Calculated properties

With optB86b-vdW, we obtain for 3R-CaSi2 a net magnetic moment μ of 0.0 μB/atom.

Calculations on CuBe3GaO5 (R3m) with HSEsol yield a net magnetic moment μ of 0.0 μB/atom.